## AlN₆Sc₂Y₃ in C2/m, No. 12, (010) face, 4.9 Å film
HSE06 hybrid DFT results
electron affinity: 2.46 eV

## Ag₂In₂S₅Zn in Cm, No. 8, (010) face, 4.0 Å film
optPBE-vdW results
electron affinity: 4.32 eV

## AlGaS₃ in Cmc2₁, No. 36, two-dimensional crystal, 2 layers
HSE06+D3 results
electron affinity: 3.48 eV

## MgZnO2 in P-4m2, (100) surface, 14.6 Å film
OFR2 results
electron affinity: 3.60 eV

## AgAlO2 in Pna21, (100) surface, 10.7 Å film
DFT (PBEsol) results
electron affinity: 4.89 eV

## HfPt₂S₃Se₃, N_{S} defect (site 2 of 3) in a sheet, 1 in 9
TM results
remark: doubtful
electron affinity: 5.31 eV

## Al₅As₆In in C2, No. 5, (100) face, 6.1 Å film
HSE06 hybrid DFT results
electron affinity: 4.75 eV

## Al2C in P63/mmc, (11-20) surface, 9.3 Å film
HSE06 hybrid DFT results
electron affinity: 3.88 eV

## AgAs₂AuCa₂ in P6̄m2, No. 187, (112̄0) face, 4.4 Å film
DFT-LDA results
electron affinity: 3.48 eV

## HgS₂Zn, slab model of the (112̄0) surface, about 8 Å thick (on the ordered crystal's own axes), with Te for the outermost S
DFT (PBEsol) results
electron affinity: 3.98 eV

## O₃Sr in Aea2, No. 41, (100) face, 17.6 Å film
HSE06 hybrid DFT results
electron affinity: 0.80 eV

## CaNbO₄ in P1̄, No. 2, (110) face, 7.5 Å film
DFT (PBEsol) results
electron affinity: 3.00 eV